Simulation summary

We ran DFT (r2SCAN) on Y5MgAl4 (space group P4/mmm, No. 123) and found that its shear modulus is 37.5 GPa, its Young's modulus E is 93.4 GPa, its Poisson's ratio is 0.24, its ρ is 3.96 g/cm³, its hydrostatic bulk modulus is 60.9 GPa and its A^U is 3.0.
When MnPt3O6 (space group Cmmm, No. 65) is calculated with r2SCAN+U, the shear modulus is 76.7 GPa, the Young's modulus E is 206 GPa, the Poisson's ratio is 0.34, the ρ is 10.7 g/cm³, the hydrostatic bulk modulus is 216 GPa and the A^U is 0.99.